DFT results

crystal & space group & method & result \\
\hline
Cu3Au-type Pt3Ge & - & DFT-HSE06 & density of states within about 0.2 eV of the Fermi level 0.266 states/eV per atom; mean Fermi velocity 3.881 10⁵ m/s \\
Nb6AlSn & Pm-3 & r²SCAN+SOC & density of states within about 0.2 eV of the Fermi level 1.351 states/eV per atom \\